At the DFT (r2SCAN) level, TiB in Pnma (remark: not checked against measurements) shows a λ_e-ph of 0.298, an a-axis transport EPC constant of 0.307, a λ_tr (∥ b) of 0.374, a transport EPC constant λ_tr (c axis) of 0.319 and a logarithmically averaged phonon energy ħω_log of 38.6 meV.

According to r2SCAN+SOC, L21 InCu2Sc (remark: not checked against measurements) has a λ_e-ph of 0.293, a transport e-ph coupling strength λ_tr of 0.326 and a logarithmically averaged phonon energy ħω_log of 13.5 meV.

According to RPBE, BiPd in P63/mmc (remark: not checked against measurements) has a λ_e-ph of 0.505, an a-axis transport EPC constant of 0.502, a transport EPC constant λ_tr (c axis) of 0.537 and a logarithmically averaged phonon energy ħω_log of 7.19 meV.

According to r2SCAN+SOC, C40 TaSi2 in P6222 (remark: not checked against measurements) has a λ_e-ph of 0.400, an a-axis transport EPC constant of 0.401, a transport EPC constant λ_tr (c axis) of 0.352 and a logarithmically averaged phonon energy ħω_log of 23.2 meV.